Calculated properties

* FeCu [P4/mmm]: PW91 (remark: doubtful: the cell and its end members may not have kept one structure) mixing energy relative to Fe and Cu in the Fm-3m structure 17.49 meV/atom